Simulation summary

Compound	Space group	Method	5p-projected electron count per Ba site in the occupied bands	Band center ε_5p − E_F of occupied Ba states [eV]	3d-projected electron count per Zn site in the occupied bands	Band center ε_3d − E_F of occupied Zn states [eV]	5s-projected electron count per In site in the occupied bands	Band center ε_5s − E_F of occupied In states [eV]
BaZn2In2	I4/mmm	DFT (r2SCAN)	6.0	-13.56	10	-7.31	1.4	-5.19